SevenNet-0 (machine-learned potential) run on rock salt LiBr (space group Fm-3m, #225), neutral bromine-on-lithium antisite, supercell size: 54 atoms, chemical potential limit: Li-rich finished: formation energy = 7.1 eV
vdW-DF-C09 run on GeSi3 (space group Pmn21), neutral Si interstitial, under +1.5% of biaxial strain in the (001) plane, 32-atom cell, Si-rich (remark: doubtful: it includes the strain energy of another functional's geometry) finished: formation energy = 3.6 eV
RPBE run on HfZr3O8 (space group Amm2, #38), neutral oxygen-site vacancy (site 5 of 6), 24-atom supercell, referenced to the pure elements (remark: doubtful: it includes the strain energy of another functional's geometry) finished: formation energy = 5.7 eV
DFT-PBE run on MgGeCS (space group Pmm2, #25), neutral sulfur-on-germanium antisite, 32-atom supercell, referenced to the pure elements (remark: doubtful: it includes the strain energy of another functional's geometry) finished: formation energy = 1.9 eV
r²SCAN+D3(BJ) run on CdI2-type TiTe2, neutral tellurium-site vacancy, supercell size: 27 atoms, chemical potential limit: Te-rich finished: formation energy = 2.4 eV
SevenNet-l3i5+D3(BJ) (machine-learned potential) run on Al2CTe (space group R3m), neutral O interstitial, 64-atom cell, from the pure elements finished: formation energy = -2.0 eV
PET-OMAD-S (machine-learned potential) run on HgZnTe2 (space group P63mc), neutral Zn vacancy, 32-atom cell, from the pure elements finished: formation energy = 1.7 eV
DFT-PBE run on CaZn2AsBi (space group P3m1, #156), neutral bismuth self-interstitial, 30-atom supercell, referenced to the pure elements finished: formation energy = 2.7 eV